Calculated properties

Formula & System & Functional & Remark & Harmonic-oscillator adsorption free energy at 10 Pa, 200 °C [eV] & Harmonic-oscillator adsorption free energy at 10 Pa, 300 °C [eV] & Harmonic-oscillator adsorption free energy at 10 Pa, 400 °C [eV] \\
\hline
Ni(acac)2 adsorbed on Ni/Si-terminated NiSi(010) (axes b < a < c) & acac: acetylacetonate & optB88-vdW//rev-vdW-DF2 & the same calculation in rev-vdW-DF2 missed its lab check on binding energies & -2.28 & -1.97 & -1.66 \\